crystal	space group	functional	volume-normalized absorption cross section of a small nanosphere in water (400–700 nm) [μm²/μm³]	volume-normalized absorption cross section of a small nanosphere in water (700–1350 nm) [μm²/μm³]
Nb<sub>4</sub>GaC<sub>3</sub>	P6<sub>3</sub>/mmc	r²SCAN	10	2.8
V<sub>2</sub>Rh<sub>3</sub>	Immm	r²SCAN	6.0	2.9
BaIn4Ge2	P42/mnm	r²SCAN	10	2.6
Ca<sub>2</sub>Au<sub>3</sub>Al<sub>4</sub>Sn	P-4m2	r²SCAN	18	6.5